r2SCAN with a full core hole gives an O atom (of a hydroxyl; neighbours In at 2.20 Å (which has 4 O), In at 2.25 Å (5 O), In at 2.34 Å (6 O); H at 0.972 Å; 0.97 Å from the defect) at interstitial H (charge +1; as a hydroxyl; nearest metals In at 2.5 Å, In at 2.6 Å, In at 2.7 Å, Zn at 2.9 Å and Ga at 3.2 Å) in a-InGaZnO4 (low density, 4.75 g/cc) (remark: such values missed their lab check; a learned potential made the glass) a ΔE_onset (O K-edge XAS, relative to the same atom without the defect) of 2.24 eV and a shift in the center of gravity of the O K-edge absorption relative to the same atom without the defect of 0.80 eV.

LAK with a full core hole on r2SCAN geometries gives an O atom (neighbours Ga at 1.87 Å (which has 5 O), Ga at 1.97 Å (4 O), In at 2.03 Å (6 O); 3.56 Å from the defect) at an O vacancy (charge 0; the missing O was bonded to 4 Ga; nearest metals Ga at 1.9 Å, Ga at 1.9 Å, Ga at 2.4 Å, Ga at 2.8 Å and Ga at 3.1 Å) in amorphous InGaO_x (In/Ga = 1/5) (remark: such values missed their lab check; a learned potential made the glass; includes a lasting rearrangement of the glass) a ΔE_onset (O K-edge XAS, relative to the same atom without the defect) of -0.94 eV and a shift in the center of gravity of the O K-edge absorption relative to the same atom without the defect of 0.21 eV.

r2SCAN with a full core hole gives an O atom (neighbours Ga at 1.86 Å (which has 4 O), Zn at 1.93 Å (4 O), In at 2.13 Å (3 O); 2.64 Å from the defect) at an O vacancy (charge 0; the missing O was bonded to 1 In and 2 Zn; nearest metals Zn at 1.6 Å, Zn at 1.7 Å, In at 1.8 Å, Zn at 2.8 Å and In at 3.0 Å) in amorphous phase of In-Ga-Zn-O with 1:1:4 cation stoichiometry (remark: such values missed their lab check; a learned potential made the glass) a ΔE_onset (O K-edge XAS, relative to the same atom without the defect) of -0.16 eV and a shift in the center of gravity of the O K-edge absorption relative to the same atom without the defect of -0.08 eV.

r2SCAN with a full core hole predicts that an O atom (neighbours Ga at 1.86 Å (which has 4 O), Ga at 1.90 Å (5 O), Ga at 2.04 Å (5 O); 3.81 Å from the defect) at an O vacancy (charge 0; the missing O was bonded to 3 Ga; nearest metals Ga at 1.4 Å, Ga at 1.6 Å, Ga at 2.3 Å, Zn at 3.2 Å and Ga at 3.3 Å) in amorphous GaZnO_x (Ga/Zn = 2/1) (remark: such values missed their lab check; a learned potential made the glass) has a ΔE_onset (O K-edge XAS, relative to the same atom without the defect) of -0.30 eV and a shift in the center of gravity of the O K-edge absorption relative to the same atom without the defect of 0.09 eV.

r2SCAN with half a core hole predicts that an O atom (neighbours Ga at 1.92 Å (which has 4 O), In at 2.15 Å (5 O), In at 2.25 Å (6 O), In at 2.34 Å (6 O); 3.96 Å from the defect) at an O vacancy (charge +2; the missing O was bonded to 1 In and 2 Ga; nearest metals Ga at 2.1 Å, In at 2.3 Å, Ga at 2.4 Å, Ga at 3.0 Å and In at 3.5 Å) in amorphous InGaO_x (In/Ga = 1/1) (remark: such values missed their lab check; a learned potential made the glass) has a ΔE_onset (O K-edge XAS, relative to the same atom without the defect) of 0.50 eV and a shift in the center of gravity of the O K-edge absorption relative to the same atom without the defect of -0.16 eV.

r2SCAN with half a core hole predicts that an O atom (neighbours Ga at 1.85 Å (which has 4 O), In at 2.03 Å (4 O), In at 2.18 Å (5 O); 2.21 Å from the defect) at an O vacancy (charge +2; the missing O was bonded to 3 In and 1 Ga; nearest metals In at 2.2 Å, In at 2.3 Å, In at 2.5 Å, Ga at 2.6 Å and Ga at 3.1 Å) in amorphous phase of In-Ga-Zn-O with 2:1:3 cation stoichiometry (remark: such values missed their lab check; a learned potential made the glass) has a ΔE_onset (O K-edge XAS, relative to the same atom without the defect) of 0.13 eV and a shift in the center of gravity of the O K-edge absorption relative to the same atom without the defect of 0.06 eV.

LAK with a full core hole on r2SCAN geometries gives an O atom (neighbours Ga at 1.90 Å (which has 4 O), Zn at 1.96 Å (4 O), In at 2.13 Å (5 O), Zn at 2.14 Å (4 O); 2.1 Å from the defect) at an O vacancy (charge +2; the missing O was bonded to 1 Ga and 2 Zn; nearest metals Zn at 2.0 Å, Ga at 2.1 Å, Zn at 2.3 Å, In at 3.5 Å and Ga at 3.6 Å) in amorphous In-Ga-Zn oxide (In:Ga:Zn = 4:2:3) (remark: such values missed their lab check; a learned potential made the glass) a ΔE_onset (O K-edge XAS, relative to the same atom without the defect) of 0.90 eV and a shift in the center of gravity of the O K-edge absorption relative to the same atom without the defect of -0.42 eV.

r2SCAN with a full core hole gives an O atom (neighbours Zn at 1.88 Å (which has 3 O), In at 2.16 Å (5 O), In at 2.23 Å (6 O), In at 2.51 Å (6 O); 2.62 Å from the defect) at an O vacancy (charge +2; the missing O was bonded to 2 In and 2 Zn; nearest metals In at 2.2 Å, Zn at 2.3 Å, Zn at 2.4 Å, In at 2.6 Å and Zn at 3.4 Å) in amorphous In-Zn oxide (In:Zn = 1:2) (remark: such values missed their lab check; a learned potential made the glass; includes a lasting rearrangement of the glass) a ΔE_onset (O K-edge XAS, relative to the same atom without the defect) of -0.35 eV and a shift in the center of gravity of the O K-edge absorption relative to the same atom without the defect of -0.18 eV.

LAK with a full core hole on r2SCAN geometries predicts that an O atom (neighbours Ga at 1.85 Å (which has 4 O), Ga at 2.00 Å (6 O), Zn at 2.04 Å (4 O), Zn at 2.18 Å (3 O); 2.87 Å from the defect) at an O vacancy (charge 0; the missing O was bonded to 1 Ga and 2 Zn; nearest metals Zn at 1.4 Å, Ga at 1.7 Å, Zn at 1.9 Å, Ga at 3.1 Å and Ga at 3.4 Å) in amorphous GaZnO_x (Ga/Zn = 1/1) (remark: such values missed their lab check; a learned potential made the glass) has a ΔE_onset (O K-edge XAS, relative to the same atom without the defect) of -0.29 eV and a shift in the center of gravity of the O K-edge absorption relative to the same atom without the defect of 0.02 eV.

r2SCAN with a full core hole gives an O atom (neighbours Zn at 1.95 Å (which has 4 O), Zn at 1.95 Å (4 O), Zn at 1.99 Å (3 O), Zn at 2.06 Å (4 O); 2.98 Å from the defect) at an O vacancy (charge 0; the missing O was bonded to 1 Ga and 2 Zn; nearest metals Zn at 1.3 Å, Ga at 1.6 Å, Zn at 1.7 Å, Zn at 3.4 Å and Ga at 3.5 Å) in amorphous GaZnO_x (Ga/Zn = 1/2) (remark: such values missed their lab check; a learned potential made the glass) a ΔE_onset (O K-edge XAS, relative to the same atom without the defect) of -0.45 eV and a shift in the center of gravity of the O K-edge absorption relative to the same atom without the defect of 0.20 eV.

r2SCAN with a full core hole predicts that the O atom (of those within 4 Å) whose 1s level changes most at an O vacancy (charge 0) in amorphous In-Ga-Zn oxide (In:Ga:Zn = 3:1:2) (remark: such values missed their lab check; a learned potential made the glass; some sites may ionize in a larger cell; some sites include a lasting rearrangement of the glass) has a chemical shift of the O K-edge NEXAFS onset from the same atom's defect-free value, mean across 24 sites of -0.32 eV, a displacement of the oxygen K-edge absorption threshold energy from the same atom's defect-free value, minimum over 24 sites of -1.41 eV, a shift of the O K-edge absorption threshold with respect to the same atom in the absence of the defect, maximum across 24 sites of 0.32 eV, a 1σ scatter of the energy shift of the O K-edge XAS onset over 24 sites of 0.37 eV, an avg. O K-edge XAS ΔE_onset (5 sites bonded to 3 In + 1 Zn, ref. same atom without defect) of -0.19 eV and an edge-onset shift of the O K-edge X-ray absorption, same atom with versus without the defect, mean over 5 sites bonded to 1 In, 1 Ga and 2 Zn of -0.43 eV.

r2SCAN with a full core hole gives the O atom (of those within 4 Å) whose 1s level changes most at an O vacancy (charge 0) in amorphous In2O3 (remark: such values missed their lab check; a learned potential made the glass; most sites may ionize in a larger cell; some sites aren't minima in HSE06; some sites include a lasting rearrangement of the glass) a chemical shift of the O K-edge NEXAFS onset from the same atom's defect-free value, mean across 21 sites of -0.29 eV, a displacement of the oxygen K-edge absorption threshold energy from the same atom's defect-free value, minimum over 21 sites of -0.80 eV, a shift of the O K-edge absorption threshold with respect to the same atom in the absence of the defect, maximum across 21 sites of 0.35 eV, a 1σ scatter of the energy shift of the O K-edge XAS onset over 21 sites of 0.30 eV, an O K-edge XAS onset shift versus the same atom in the defect-free cell, averaged over 8 sites with 3 In neighbours of -0.32 eV and an O K-edge XAS onset shift versus the same atom in the defect-free cell, averaged over 13 sites with 4 In neighbours of -0.28 eV.

r2SCAN with a full core hole predicts that an O atom (neighbours Ga at 1.88 Å (which has 5 O), Ga at 2.04 Å (5 O), In at 2.15 Å (6 O); 2.49 Å from the defect) at an O vacancy (charge 0; the missing O was bonded to 1 In and 2 Ga; nearest metals Ga at 2.0 Å, In at 2.1 Å, Ga at 2.3 Å, In at 2.4 Å and In at 3.2 Å) in amorphous InGaO_x (In/Ga = 2/1) (remark: such values missed their lab check; a learned potential made the glass) has a ΔE_onset (O K-edge XAS, relative to the same atom without the defect) of -0.29 eV and a shift in the center of gravity of the O K-edge absorption relative to the same atom without the defect of -0.19 eV.

LAK with a full core hole on r2SCAN geometries gives an O atom (neighbours Ga at 1.80 Å (which has 5 O), In at 2.03 Å (6 O), In at 2.11 Å (6 O); 3.92 Å from the defect) at an O vacancy (charge 0; the missing O was bonded to 1 In, 1 Ga and 2 Zn; nearest metals Ga at 1.3 Å, Zn at 1.8 Å, Zn at 1.9 Å, In at 2.4 Å and In at 3.3 Å) in amorphous phase of In-Ga-Zn-O with 2:3:1 cation stoichiometry (remark: such values missed their lab check; a learned potential made the glass) a ΔE_onset (O K-edge XAS, relative to the same atom without the defect) of -0.27 eV and a shift in the center of gravity of the O K-edge absorption relative to the same atom without the defect of -0.34 eV.

r2SCAN with a full core hole gives an O atom (neighbours Ga at 1.82 Å (which has 4 O), Zn at 2.08 Å (4 O), Zn at 2.09 Å (4 O), In at 2.26 Å (4 O); 2.1 Å from the defect) at an O vacancy (charge 0; the missing O was bonded to 1 In and 2 Ga; nearest metals In at 1.6 Å, Ga at 1.7 Å, Ga at 2.2 Å, Zn at 3.4 Å and Zn at 3.5 Å) in amorphous In-Ga-Zn oxide (In:Ga:Zn = 2:1:1) (remark: such values missed their lab check; a learned potential made the glass) a ΔE_onset (O K-edge XAS, relative to the same atom without the defect) of -0.42 eV and a shift in the center of gravity of the O K-edge absorption relative to the same atom without the defect of -0.05 eV.

r2SCAN with half a core hole gives an O atom (neighbours Zn at 1.87 Å (which has 3 O), Zn at 2.06 Å (4 O), In at 2.23 Å (5 O), In at 2.30 Å (5 O); 3.11 Å from the defect) at an O vacancy (charge +2; the missing O was bonded to 2 In and 2 Zn; nearest metals Zn at 2.3 Å, In at 2.3 Å, In at 2.4 Å, Zn at 2.9 Å and Zn at 3.2 Å) in amorphous phase of In-Ga-Zn-O with 1:1:2 cation stoichiometry (remark: such values missed their lab check; a learned potential made the glass; includes a lasting rearrangement of the glass) a ΔE_onset (O K-edge XAS, relative to the same atom without the defect) of 0.04 eV and a shift in the center of gravity of the O K-edge absorption relative to the same atom without the defect of -0.28 eV.

LAK with a full core hole on r2SCAN geometries predicts that an O atom (of a hydroxyl; neighbours Zn at 2.04 Å (which has 4 O), Zn at 2.05 Å (4 O), In at 2.21 Å (6 O); H at 1.005 Å; 1.01 Å from the defect) at interstitial H (charge +1; as a hydroxyl; nearest metals Zn at 2.3 Å, Zn at 2.4 Å, In at 2.7 Å, Zn at 2.9 Å and Zn at 3.2 Å) in amorphous InZnO_x (In/Zn = 1/3) (remark: such values missed their lab check; a learned potential made the glass; includes a lasting rearrangement of the glass) has a ΔE_onset (O K-edge XAS, relative to the same atom without the defect) of 1.72 eV and a shift in the center of gravity of the O K-edge absorption relative to the same atom without the defect of 1.32 eV.

r2SCAN with half a core hole predicts that an O atom (neighbours Ga at 1.80 Å (which has 4 O), In at 2.15 Å (6 O), In at 2.22 Å (6 O); 2.6 Å from the defect) at an O vacancy (charge 0; the missing O was bonded to 1 In, 2 Ga and 1 Zn; nearest metals Ga at 1.8 Å, In at 1.8 Å, Zn at 2.5 Å, Ga at 2.5 Å and Ga at 3.5 Å) in amorphous phase of In-Ga-Zn-O with 3:2:1 cation stoichiometry (remark: such values missed their lab check; a learned potential made the glass) has a ΔE_onset (O K-edge XAS, relative to the same atom without the defect) of 0.24 eV and a shift in the center of gravity of the O K-edge absorption relative to the same atom without the defect of 0.00 eV.

r2SCAN with half a core hole gives an O atom (of a hydroxyl; neighbours In at 2.22 Å (which has 6 O), In at 2.24 Å (7 O), In at 2.35 Å (6 O); H at 0.984 Å; 0.98 Å from the defect) at interstitial H (charge +1; as a hydroxyl; nearest metals Ga at 2.4 Å, In at 2.6 Å, In at 2.7 Å, In at 2.9 Å and Ga at 3.1 Å) in amorphous In-Ga oxide (In:Ga = 1:2) (remark: such values missed their lab check; a learned potential made the glass) a ΔE_onset (O K-edge XAS, relative to the same atom without the defect) of 1.68 eV and a shift in the center of gravity of the O K-edge absorption relative to the same atom without the defect of 1.37 eV.

r2SCAN with half a core hole predicts that an O atom (neighbours Ga at 1.88 Å (which has 4 O), Zn at 1.93 Å (4 O), Zn at 2.09 Å (4 O), Zn at 2.10 Å (4 O); 1.54 Å from the defect) at an O vacancy (charge +2; the missing O was bonded to 1 Ga and 3 Zn; nearest metals Zn at 1.8 Å, Zn at 2.1 Å, Zn at 2.3 Å, Ga at 2.5 Å and Zn at 3.2 Å) in amorphous GaZnO_x (Ga/Zn = 1/5) (remark: such values missed their lab check; a learned potential made the glass) has a ΔE_onset (O K-edge XAS, relative to the same atom without the defect) of 0.25 eV and a shift in the center of gravity of the O K-edge absorption relative to the same atom without the defect of -0.02 eV.

r2SCAN with half a core hole gives an O atom (neighbours In at 2.14 Å (which has 5 O), In at 2.15 Å (4 O), In at 2.16 Å (4 O); 1.53 Å from the defect) at an O vacancy (charge +2; the missing O was bonded to 4 In; nearest metals In at 1.7 Å, In at 2.5 Å, In at 2.7 Å, In at 2.7 Å and Zn at 3.5 Å) in amorphous In-Zn oxide (In:Zn = 1:1) (remark: such values missed their lab check; a learned potential made the glass; the structure isn't a minimum in HSE06) a ΔE_onset (O K-edge XAS, relative to the same atom without the defect) of 0.03 eV and a shift in the center of gravity of the O K-edge absorption relative to the same atom without the defect of -0.18 eV.

r2SCAN with half a core hole predicts that an O atom (neighbours Zn at 2.07 Å (which has 4 O), In at 2.11 Å (4 O), In at 2.12 Å (4 O), Zn at 2.23 Å (4 O); 2.32 Å from the defect) at an O vacancy (charge +2; the missing O was bonded to 3 In and 1 Zn; nearest metals In at 2.3 Å, In at 2.4 Å, In at 2.7 Å, Zn at 2.8 Å and Zn at 3.2 Å) in amorphous InZnO_x (In/Zn = 1/5) (remark: such values missed their lab check; a learned potential made the glass) has a ΔE_onset (O K-edge XAS, relative to the same atom without the defect) of -0.54 eV and a shift in the center of gravity of the O K-edge absorption relative to the same atom without the defect of -0.64 eV.

LAK with a full core hole on r2SCAN geometries gives the O atom (of those within 4 Å) whose 1s level changes most at an O vacancy (charge +2) in amorphous In-Zn oxide (In:Zn = 5:1) (remark: such values missed their lab check; a learned potential made the glass; some sites aren't minima in HSE06; some sites include a lasting rearrangement of the glass) a shift of the O K-edge absorption threshold with respect to the same atom in the absence of the defect, maximum across 34 sites of 0.42 eV, a 1σ scatter of the energy shift of the O K-edge XAS onset over 34 sites of 0.42 eV, an avg. O K-edge XAS ΔE_onset (4 sites bonded to 2 In + 1 Zn, ref. same atom without defect) of -0.35 eV, an O K-edge XAS onset shift versus the same atom in the defect-free cell, averaged over 7 sites with 3 In neighbours of -0.73 eV, an avg. O K-edge XAS ΔE_onset (8 sites bonded to 3 In + 1 Zn, ref. same atom without defect) of -0.14 eV and an O K-edge XAS onset shift versus the same atom in the defect-free cell, averaged over 13 sites with 4 In neighbours of -0.11 eV.

r2SCAN with half a core hole predicts that an O atom (neighbours In at 2.04 Å (which has 5 O), In at 2.10 Å (5 O), In at 2.10 Å (5 O); 3.03 Å from the defect) at an O vacancy (charge +2; the missing O was bonded to 4 In and 1 Zn; nearest metals Zn at 2.3 Å, In at 2.4 Å, In at 2.4 Å, In at 2.5 Å and In at 2.8 Å) in amorphous InZnO_x (In/Zn = 2/1) (remark: such values missed their lab check; a learned potential made the glass; includes a lasting rearrangement of the glass) has a ΔE_onset (O K-edge XAS, relative to the same atom without the defect) of -0.57 eV and a shift in the center of gravity of the O K-edge absorption relative to the same atom without the defect of 0.01 eV.

LAK with a full core hole on r2SCAN geometries gives an O atom (neighbours Ga at 1.83 Å (which has 4 O), Ga at 1.86 Å (3 O), In at 2.21 Å (6 O); 2.3 Å from the defect) at an O vacancy (charge 0; the missing O was bonded to 3 Ga; nearest metals Ga at 1.6 Å, Ga at 1.7 Å, Ga at 2.4 Å, Ga at 2.8 Å and Ga at 3.2 Å) in amorphous phase of In-Ga-Zn-O with 1:4:1 cation stoichiometry (remark: such values missed their lab check; a learned potential made the glass) a ΔE_onset (O K-edge XAS, relative to the same atom without the defect) of -0.18 eV and a shift in the center of gravity of the O K-edge absorption relative to the same atom without the defect of -0.29 eV.

LAK with a full core hole on r2SCAN geometries gives an O atom (neighbours Ga at 1.83 Å (which has 4 O), Ga at 1.93 Å (5 O), Ga at 1.97 Å (4 O); 3.03 Å from the defect) at an O vacancy (charge 0; the missing O was bonded to 3 Ga; nearest metals Ga at 1.4 Å, Ga at 1.7 Å, Ga at 2.3 Å, Ga at 3.3 Å and Ga at 3.4 Å) in glassy Ga2O3 (remark: such values missed their lab check; a learned potential made the glass; includes a lasting rearrangement of the glass) a ΔE_onset (O K-edge XAS, relative to the same atom without the defect) of -0.75 eV and a shift in the center of gravity of the O K-edge absorption relative to the same atom without the defect of 0.09 eV.

r2SCAN with half a core hole predicts that a hydroxyl's O at interstitial H (charge +1) in amorphous GaZnO_x (Ga/Zn = 5/1) (remark: such values missed their lab check; a learned potential made the glass; some sites include a lasting rearrangement of the glass) has an O K-edge XAS onset shift versus the same atom in the defect-free cell, averaged over 24 sites with 2 Ga neighbours of 1.96 eV, an avg. O K-edge XAS ΔE_onset (3 sites bonded to 2 Ga + 1 Zn, ref. same atom without defect) of 1.75 eV, an avg. O K-edge XAS ΔE_onset (4 sites bonded to 1 Ga + 1 Zn, ref. same atom without defect) of 1.73 eV, a shift of the intensity-weighted mean energy of the oxygen K-edge absorption from the same atom's defect-free value, averaged across 33 sites of 1.38 eV, an O K-edge XANES centroid shift vs. the same atom without the defect (min of 33 sites) of 0.79 eV and a ΔE_centroid (O K-edge XAS, same atom with defect minus without, max over 33 sites) of 2.18 eV.

r2SCAN with half a core hole gives a hydroxyl's O at interstitial H (charge +1) in amorphous phase of In-Ga-Zn-O with 1:3:2 cation stoichiometry (remark: such values missed their lab check; a learned potential made the glass; some sites include a lasting rearrangement of the glass) a shift of the O K-edge absorption threshold with respect to the same atom in the absence of the defect, maximum across 35 sites of 2.50 eV, a 1σ scatter of the energy shift of the O K-edge XAS onset over 35 sites of 0.33 eV, an O K-edge XAS onset shift versus the same atom in the defect-free cell, averaged over 3 sites with 2 Ga neighbours of 1.94 eV, an avg. O K-edge XAS ΔE_onset (5 sites bonded to 1 Ga + 1 Zn, ref. same atom without defect) of 2.00 eV, an avg. O K-edge XAS ΔE_onset (3 sites bonded to 1 Ga + 2 Zn, ref. same atom without defect) of 2.06 eV and an avg. O K-edge XAS ΔE_onset (6 sites bonded to 1 In + 1 Ga, ref. same atom without defect) of 2.05 eV.